Within DFT (PBEsol), a neutral vacant Pt site (VPt) (next to 4 Al and 8 Pt) in tetragonal ZrPt6Al [P4/mmm, #123] (32-atom cell) is found to have a N(E) within ~0.4 eV of E_F of 0.426 states/eV per atom.

In substituting for Al in NpPd5Al2 [I4/mmm] (25% In) was studied in DFT (PBEsol) (remark: not the ground state), where its N(E) within ~0.4 eV of E_F equals 1.102 states/eV per atom, its spin polarisation in the vicinity of the Fermi level equals 75.72 %, its total magnetization of the cell equals 7.089 μB and its max. atomic spin moment m_s equals 3.311 μB.